Simulation summary

We ran CCSD(T)//ωB97X-D3(BJ) on the gas-phase dissociative ionization e⁻ + SiMe2(OMe)2 → SiMe(OMe)2 + CH3⁺ + 2 e⁻ (remark: not checked against measurements) and found that its thermochemical threshold at 0 K is 13.90 eV. We ran CCSD(T)//ωB97X-D3(BJ) on dissociative electron capture by gaseous SnF4 to give SnF3⁻ and atomic fluorine (remark: not checked against measurements) and found that its thermochemical threshold at 0 K is 0.50 eV. We ran ωB97M-V//ωB97X-D3(BJ) on the gas-phase dissociative electron attachment e⁻ + Rh(Me-amd)(CO) → Rh(Me-amd)⁻ + CO (Me-amd: N,N'-dimethylacetamidinato) (remark: not checked against measurements; a ground state's spin is unsure) and found that its thermochemical threshold at 0 K is 1.89 eV. We ran ωB97M-V//ωB97X-D3(BJ) on electron-impact cracking of GaHF2 gas to GaF2⁺ + H + 2e⁻ (remark: not checked against measurements) and found that its thermochemical threshold at 0 K is 12.64 eV. We ran PBE0-D3(BJ)//ωB97X-D3(BJ) on the gas-phase dissociative electron attachment e⁻ + C2H3F → CH2=CF⁻ + H (parent molecule: fluoroethylene) (remark: not checked against measurements) and found that its thermochemical threshold at 0 K is 3.31 eV. We ran ωB97M-V//ωB97X-D3(BJ) on dissociative electron capture by gaseous TiCl3I to give TiCl2I⁻ and atomic chlorine (remark: not checked against measurements; unsure, as CCSD(T) disagrees) and found that its thermochemical threshold at 0 K is 1.17 eV. We ran CCSD(T)//ωB97X-D3(BJ) on dissociative electron attachment to gas-phase InBr2I yielding I⁻ and InBr2 (remark: not checked against measurements) and found that its thermochemical threshold at 0 K is -0.37 eV. When the gas-phase dissociative electron attachment e⁻ + SiCl(NH3) → Si(NH3) + Cl⁻ is calculated with PBE0-D3(BJ)//ωB97X-D3(BJ) (remark: not checked against measurements), the thermochemical threshold at 0 K is 0.77 eV. We ran CCSD(T)//ωB97X-D3(BJ) on gas-phase dissociative attachment (e + InCl2(NSi2H6) → NSi2H6 + InCl2⁻) (remark: not checked against measurements) and found that its thermochemical threshold at 0 K is 0.01 eV. We ran B2GP-PLYP-D3(BJ)//ωB97X-D3(BJ) on the gas-phase dissociative electron attachment e⁻ + BMe(NH2)2 → B(NH2)2⁻ + CH3 (remark: not checked against measurements) and found that its thermochemical threshold at 0 K is 4.41 eV. We ran PBE0-D3(BJ)//ωB97X-D3(BJ) on the gas-phase dissociative ionization e⁻ + RhMeF2 → RhF2⁺ + CH3 + 2 e⁻ (remark: not checked against measurements) and found that its thermochemical threshold at 0 K is 12.51 eV. We ran B2GP-PLYP-D3(BJ)//ωB97X-D3(BJ) on the gas-phase ion-pair formation e⁻ + PdCp(allyl) → PdCp⁺ + allyl⁻ + e⁻ (remark: not checked against measurements) and found that its thermochemical threshold at 0 K is 9.64 eV. When the gas-phase dissociative ionization e⁻ + SiMe3(nPr) → SiMe3 + nPr⁺ (rearranged) + 2 e⁻ is calculated with CCSD(T)//ωB97X-D3(BJ) (remark: not checked against measurements), the thermochemical threshold at 0 K is 11.10 eV. When the pyridine-loss channel leading to GaF3⁻ in gas-phase DEA to GaF3·py (py: pyridine) is calculated with ωB97M-V//ωB97X-D3(BJ) (remark: not checked against measurements), the thermochemical threshold at 0 K is -0.13 eV. We ran PBE0-D3(BJ)//ωB97X-D3(BJ) on the gas-phase dissociative electron attachment e⁻ + ScH(vinyl)2 → ScH(vinyl) + C2H3⁻ (remark: not checked against measurements) and found that its thermochemical threshold at 0 K is 2.94 eV. We ran CCSD(T)//ωB97X-D3(BJ) on the gas-phase dissociative electron attachment e⁻ + Si(NHSiMe3) → Si⁻ + NHSiMe3 (remark: not checked against measurements) and found that its thermochemical threshold at 0 K is 3.19 eV. We ran PBE0-D3(BJ)//ωB97X-D3(BJ) on the gas-phase dissociative electron attachment e⁻ + SnH2Ph → SnHPh + H⁻ (remark: not checked against measurements) and found that its thermochemical threshold at 0 K is 1.32 eV. When gas-phase dissociative attachment (e + CF3CH=CHCF3 → F + CF3CHCHCF2⁻) (parent molecule: (E)-1,1,1,4,4,4-hexafluoro-2-butene) is calculated with r²SCAN-D4//ωB97X-D3(BJ) (remark: not checked against measurements), the thermochemical threshold at 0 K is 3.15 eV. We ran r²SCAN-D4//ωB97X-D3(BJ) on the gas-phase dissociative electron attachment e⁻ + Ta(NtBu)(NH2)2 → Ta(NH2)2 + NtBu⁻ (remark: not checked against measurements) and found that its thermochemical threshold at 0 K is 5.73 eV. We ran PBE0-D3(BJ)//ωB97X-D3(BJ) on the gas-phase ion-pair formation e⁻ + TeEtF → TeF⁻ + C2H5⁺ + e⁻ (remark: not checked against measurements) and found that its thermochemical threshold at 0 K is 8.28 eV. We ran ωB97M-V//ωB97X-D3(BJ) on the reaction ReF(g) + e⁻ → Re⁺(g) + F⁻(g) + e⁻ (remark: not checked against measurements; unsure, as CCSD(T) disagrees; includes a large, rough spin-orbit shift; a ground state's spin is unsure) and found that its thermochemical threshold at 0 K is 9.11 eV. When dissociative electron capture by gaseous ZnH(CF3) to give Zn(CF3)⁻ and atomic hydrogen is calculated with B2GP-PLYP-D3(BJ)//ωB97X-D3(BJ) (remark: not checked against measurements), the thermochemical threshold at 0 K is 1.52 eV. We ran r²SCAN-D4//ωB97X-D3(BJ) on the gas-phase dissociative electron attachment e⁻ + AsCl2(NHMe) → AsCl2 + NHMe⁻ (remark: not checked against measurements) and found that its thermochemical threshold at 0 K is 2.31 eV. We ran PBE0-D3(BJ)//ωB97X-D3(BJ) on NCO⁻ formation from gaseous Si(NCO)4 by electron-induced ion-pair dissociation, leaving Si(NCO)3⁺ (remark: not checked against measurements) and found that its thermochemical threshold at 0 K is 9.12 eV.